Simulation summary

Calculations on LaCrC2 [#38] (external pressure of 4 GPa) with rSCAN yield a density of states N(E) averaged over approximately EF ± 0.2 eV of 0.320 states/eV per atom, a Fermi velocity averaged over the Fermi surface of 4.021 10⁵ m/s, a spin polarization around the Fermi energy of 22.92 % and a largest local magnetic moment (spin contribution) of 1.818 Bohr magnetons.
Calculations on ScCr2Ge2 [#139] with PBEsol yield a density of states N(E) averaged over approximately EF ± 0.2 eV of 0.501 states/eV per atom and a largest local magnetic moment (spin contribution) of 1.879 Bohr magnetons.
With vdW-DF, we obtain for Ti2ZnN MAX phase a density of states N(E) averaged over approximately EF ± 0.2 eV of 0.591 states/eV per atom.
Calculations on Pb2SiGe2 [Cm] (-2% uniaxial strain along [100]) with r2SCAN (remark: doubtful: the average over energy may be far from the value at the Fermi level itself, and can even change the other way) yield a density of states N(E) averaged over approximately EF ± 0.2 eV of 0.141 states/eV per atom.
With r2SCAN, we obtain for MnCo2Ni4Pt [#42] a density of states N(E) averaged over approximately EF ± 0.2 eV of 0.665 states/eV per atom, a spin polarization around the Fermi energy of -54.56 % and a largest local magnetic moment (spin contribution) of 3.692 Bohr magnetons.
With PBEsol, we obtain for Cr6IrRh [#200] a density of states N(E) averaged over approximately EF ± 0.2 eV of 1.523 states/eV per atom.
With LDA, we obtain for VPt3 [Pm-3m] a density of states N(E) averaged over approximately EF ± 0.2 eV of 1.067 states/eV per atom, a Fermi velocity averaged over the Fermi surface of 2.508 10⁵ m/s, a spin polarization around the Fermi energy of 73.31 %, a polycrystalline shear modulus in the Voigt-Reuss-Hill approximation of 128.5 GPa, an E_VRH of 336.4 GPa and an elastic constant C11 of 414.9 GPa.
Calculations on AuInOSe [#99] with PBEsol yield a density of states N(E) averaged over approximately EF ± 0.2 eV of 0.362 states/eV per atom.
Calculations on Ca2RuCoSn4 [Amm2] (+1.5% biaxial strain in the (001) plane) with HSE06 (remark: doubtful) yield a density of states N(E) averaged over approximately EF ± 0.2 eV of 0.414 states/eV per atom.
Calculations on MnFe3Co3 [#42] with r2SCAN yield a density of states N(E) averaged over approximately EF ± 0.2 eV of 0.539 states/eV per atom, a spin polarization around the Fermi energy of -42.73 % and a largest local magnetic moment (spin contribution) of 3.325 Bohr magnetons.
Calculations on Fe3Pt2Pd3 [#115] (in the Fe3Pt2Ni3 lattice) with revTPSS yield a density of states N(E) averaged over approximately EF ± 0.2 eV of 0.814 states/eV per atom, a spin polarization around the Fermi energy of -36.58 % and a largest local magnetic moment (spin contribution) of 2.909 Bohr magnetons.
With HSE12s, we obtain for Cu4PdSn [C2] a density of states N(E) averaged over approximately EF ± 0.2 eV of 0.190 states/eV per atom.
Calculations on K4PdP2 [#166] with r²SCAN-L yield a density of states N(E) averaged over approximately EF ± 0.2 eV of 0.964 states/eV per atom.
With r2SCAN, we obtain for CuNbSe3 [#148] a density of states N(E) averaged over approximately EF ± 0.2 eV of 0.281 states/eV per atom.
Calculations on PtAg3 [#194] (initially P63/mmc) with r²SCAN+SOC yield a density of states N(E) averaged over approximately EF ± 0.2 eV of 0.290 states/eV per atom and a total energy with respect to the I4/mmm structure of 130.1 meV per atom.
With SOGGA, we obtain for Ca2Ni3CuSiGe [#156] a density of states N(E) averaged over approximately EF ± 0.2 eV of 0.516 states/eV per atom.